Task: estimate the r2SCAN+rVV10 result for a single Re adatom on bare TaC(100) (remark: functionals disagree on its spin).
Answer: distance to the nearest C atom (at the easiest hop's saddle) 1.95 Å, height above the clean surface's outermost atom (at the easiest hop's saddle) 1.64 Å, Bader charge (at the easiest hop's saddle) -0.09 e and magnitude of its Hirshfeld spin moment (at the easiest hop's saddle) 0.82 μB